DFT results

Calculations on a surface Mo atom (bonded to O and 10 Mo, and to F of the adsorbate; 1.1 Å below the adsorbate-free surface's top heavy atom; one of 4 alike) beside reacted SF6 (split into F3S (on O) and 3 × F (on Mo)) on half-monolayer (2×1) phase of O in triply coordinated sites on Mo(110) (0.89 nm⁻² coverage) with RPBE ΔSCF on r²SCAN+rVV10 geometries (remark: its lab check passed, but had no case like this; other products may be lower) yield a core-level Mo 3d5/2 binding energy (from the Fermi level, calibrated to one measured line) of 228.28 eV and a core-level Mo 3d5/2 binding-energy shift (relative to the substrate's own line) of 0.38 eV.